the (1 0 0) NbW2Si6 surface (space group C2/m) (8.0 Å thin film) was studied in DFT-PBE, where its mean nearest-neighbour distance equals 2.562 Å, its slab thickness between the outermost nuclei equals 6.456 Å and its shortest interatomic contact equals 2.521 Å. Within DFT-PBEsol, phosphorus substituting for carbon (site 5 of 5) in Hf2Si3C5 (space group P3m1) (1 in every 15 substituted) (remark: doubtful: the moment doesn't fit the electron count, so bands are partly filled on this k-mesh) is found to have a net spin magnetization integrated over the cell of 0.682 Bohr magnetons and a max. atomic spin moment ms of 0.051 Bohr magnetons. the (1 0 0) ZnCl2 surface (space group Pna2_1) (12.8 Å thin film) was studied in DFT-PBEsol, where its CBM depth below vacuum equals 3.94 eV. A (010) thin film of ZrO2 (roughly 10 angstroms thick) was studied in AM05, where its E_vac − E_VBM equals 6.96 eV. A neutral indium-on-antimony antisite defect (site 3 of 4) in Al2InGa3Sb6 (space group Cm) (36-atom supercell, referenced to the pure elements) was studied in PBEsol+D3 (remark: doubtful: it includes the strain energy of another functional's geometry), where its defect formation energy equals 1.54 eV. Within DFT-r2SCAN, tantalum substituting for molybdenum in CaMoO4 (space group I4_1/a) (25% Ta substitution) is found to have a net spin magnetization integrated over the cell of 1 Bohr magnetons and a max. atomic spin moment ms of 0.131 Bohr magnetons. In3GaTe2SeS (space group Cm) was studied in r²SCAN+D3(BJ), where its mean bond length at the In site for 4-fold coordination equals 2.688 Å and its mean bond length at the Ga site for 4-fold coordination equals 2.649 Å. Within MACE-MPA-0 (machine-learned potential), zinc substituting for aluminum (6-fold site) in Ga2Al2SiO8 (space group Cm) (1 in every 4 substituted) is found to have a substitution energy of 5.53 eV.